r²SCAN+rVV10 gives rhombohedral Br3Re (R-3m) a bulk elastic modulus of 15 GPa.
r2SCAN predicts that orthorhombic B3O6Y (Pbcn) has a total magnetic moment per atom of 0.0 μ_B/atom.
PBEsol gives an orthorhombic ordered Ta1.5Nb0.5Si(113) slab (Cmmm) a vacuum work function of 4.4 eV.
r²SCAN+rVV10 predicts that La2ZrBe4 (R-3m) has a shear modulus G of 43 GPa and an E of 103 GPa.
optB86b-vdW predicts that tetragonal IMgNa2Sb (P4/nmm) has a total magnetic moment per atom of 0.0 μ_B/atom.
HSE06 gives monoclinic BrGeHSi3 (P21/m) a calculated band-gap energy of 1.9 eV.
HSE06 gives rhombohedral Ac2AuRb3S4 (R-3m) a calculated smallest direct gap of 3.17 eV and a calculated band-gap energy (incl. SOC) of 3.02 eV.
r2SCAN gives a tetragonal Hf2IrRe(101) slab (P4/mmm) a surface energy of 2.9 J m⁻².